Calculated properties

harmonic transition-state theory on RPBE//rev-vdW-DF2 predicts that the surface reaction Mo(NH2)(PF3)3(ads) → Mo(NH2)(PF3)2(ads) + PF3(ads) on Mo/N-terminated β-Mo2N(001) (remark: further bonds break past the saddle) has a log10 k_fwd (s⁻¹) at 200 °C of -2.2, a log10 k_fwd (s⁻¹) at 300 °C of 0.3, a log10 k_fwd (s⁻¹) at 400 °C of 2.1 and a 300 °C reverse rate constant per site at unit coverages, log10(k/s⁻¹) of 5.7. PBEsol on HSE06 geometries gives a pair made of substitutional phosphorus and substitutional bismuth in diamond-cubic Ge (Fd-3m, #227) (at the measured lattice, charge +1, spin 1/2, about Cs symmetry, nucleus: Bi with 3 Ge at 2.70 Å and 1 P at 2.76 Å, part of the defect, 2.76 Å from the atom with the most spin) (remark: this charge is never the stable one) a local spin population from Voronoi analysis of 0.091 electrons. r2SCAN on HSE06 geometries predicts that a pair made of niobium replacing hafnium and nitrogen replacing oxygen in m-HfO2 (charge +1, spin 1/2, on the O site with 3 Hf at a mean 2.08 Å, about C1 symmetry, nucleus: O with 1 Nb at 1.92 Å and 2 Hf at 2.15 to 2.23 Å, 2.65 Å from the atom with the most spin) (remark: this charge is never the stable one; in a test radical the isotropic part was over 25% off the all-electron value) has a ¹⁷O A_iso of -18.7 MHz and an A_dip(¹⁷O) (A∥ = A_iso + 2A_dip) of -12.2 MHz. r2SCAN+rVV10 predicts that the band of the O-H stretch of hydrogen-bonded OH bonded to Ga and In (one mode per cell) at the reacting site before the step O-H* + HfCl4 → O-HfCl3* + HCl on amorphous InGaZnO4 surface carrying 6.9 × 10¹⁴ OH/cm² (in-plane cell area of 1.2 nm²) (remark: not checked against measurements; one small patch, and a learned potential made the glass) has an infrared intensity per cell for polarization perpendicular to the surface of 9.2 km/mol. r2SCAN+rVV10//rev-vdW-DF2 gives the reaction Ir(EtCp)(chd)* → Ir(cyclo[C(CHCH3)CHCHCHCH])(chd)* + H* on Ir(111) precovered with 5.6 NH per nm² (1.61 nm² cell, chd: 1,3-cyclohexadiene) (remark: the same calculation in rev-vdW-DF2 missed its lab check on clean surfaces' barriers; the barrier may be too high, as the path starts above the reactants' lowest state; counts from the reactant's rearranged layer; the top may be too high, as its layer is in a higher form than the reactant's; the search may have missed a lower arrangement of the layer; it binds differently on the clean surface) a transition-state energy relative to that on the clean surface, both referenced to the gas phase of 1.35 eV. r2SCAN+rVV10 gives ZrO2 (polar orthorhombic, No. 29) doped with Sc and Mo on 12.5% and 6.25% of the cation sites respectively (zero pressure, one Zr26Sc4Mo2O64 SQS) a mean Z* of Sc of 4.10 e, a mean Z* of Zr of 5.40 e, a mean Z* of Mo of 6.29 e and a mean Z* of O of -2.65 e. transition-state theory on RPBE with r2SCAN+rVV10's prefactor predicts that a single Nb adatom at a close-packed step of Ag(100) (remark: the same calculation in r2SCAN+rVV10 missed its lab check on barriers; the adatom is metastable, as it's lower once it enters or rearranges the surface) has a hop frequency per pathway for crossing the descending step at 25 °C of 0.00076 s⁻¹, a hop frequency per pathway for crossing the descending step at 100 °C of 1.1 s⁻¹, a hop frequency per pathway for crossing the descending step at 250 °C of 4100 s⁻¹ and a hop frequency per pathway for crossing the descending step at 400 °C of 400000 s⁻¹. r2SCAN molecular dynamics predicts that the Si knock-on in N2OSi2 (sinoite structure, c < b < a, PKA bonded to 3 N and 1 O, 200-atom cell, 0 K, recoil along [-1 0.3 -0.33], 23° from the nearest bond direction, impact parameter 0.6 Å to the O atom 1.5 Å ahead, single trajectory at E_PKA = 32.6 eV) has a PKA displacement magnitude Δr(t = 3.76 fs) of 0.53 Å, a PKA displacement magnitude Δr(t = 5.33 fs) of 0.70 Å, a PKA displacement magnitude Δr(t = 8.01 fs) of 0.91 Å, a PKA displacement magnitude Δr(t = 11.59 fs) of 1.13 Å, a PKA displacement magnitude Δr(t = 16.57 fs) of 1.38 Å and a PKA displacement magnitude Δr(t = 24.46 fs) of 1.72 Å. r2SCAN+rVV10//rev-vdW-DF2 predicts that the reaction SiFI3* → SiFI2* + I* on Si-terminated ZrSi2(021) (axes c < a < b) (remark: the same calculation in rev-vdW-DF2 missed its lab check; the saddle is mainly another motion than the bond's breaking) has a reaction barrier measured from the adsorbed reactant of 0.02 eV and a transition-state energy referenced to the vapour-phase reactant of -0.68 eV. HSE06 predicts that a pair made of tellurium replacing phosphorus and silicon replacing gallium in zinc-blende GaP (F-43m, #216) (charge +1, spin 1/2, about C3v symmetry, nucleus: P with 4 Ga at 2.36 Å, 5.52 Å from the atom with the most spin, mean of 3 alike) (remark: this charge is never the stable one) has a local spin population from Voronoi analysis of 0.011 electrons, a net s-electron spin within the atom's projector augmented-wave sphere of 0.002 electrons and a net p-electron spin within the atom's projector augmented-wave sphere of 0.005 electrons. r2SCAN gives O at an interstitial site in amorphous Ga-Zn oxide (Ga:Zn = 5:1 at. ratio) (site where it relaxes to a peroxide ion in the 0 charge state, with one O coordinated to Ga at 1.92 and 2.02 Å and the other to Zn at 1.99 Å and Ga at 2.05 Å) (remark: a learned potential made the glass; not checked against measurements, and a related check on crystals missed; a single hole may be bound too weakly; one site in one model) a (0/−) CTL below the CBM of 1.69 eV, a (−/2−) CTL below the CBM of 1.59 eV, a (0/−) CTL above the VBM of 0.55 eV and a (−/2−) CTL above the VBM of 0.64 eV. r2SCAN ΔSCF gives Ca on Al's site next to Si on Al's site in wurtzite AlN (P63mc) (charge 0, atom: N with 1 Si at 1.71 Å, 2 Al at 1.87 to 1.89 Å and 1 Ca at 2.23 Å, 1.7 Å from the defect) (remark: such values missed their lab check) a N 1s binding energy shift with respect to the pristine bulk of -0.13 eV, an initial-state component of the nitrogen 1s XPS chemical shift, referenced to the defect-free host of -0.15 eV and a core-hole screening component of the nitrogen 1s XPS chemical shift vs. the defect-free crystal of 0.02 eV.